Al10Si2O19 (Pm) / r2SCAN meta-GGA / depth of the in-gap state of the self-trapped hole 2.84 eV / self-trapping energy of the hole polaron 1.224 eV
pyroxene CaZnGe2O6 / HSE06 hybrid DFT / electron Fermi-surface complexity factor calculated with the HSE06 hybrid functional 1 / effective mass m* of electrons along the axis of smallest mass from the HSE06 hybrid functional 0.36 m0 / largest principal electron effective mass (HSE06) 0.39 m0 / HSE06 minimum direct CB1–CB2 splitting near the CBM 2.39 eV / assured electron Fermi-surface complexity factor N_v*K* at the HSE06 level 1 / assured electron density-of-states effective mass (HSE06) 0.36 m0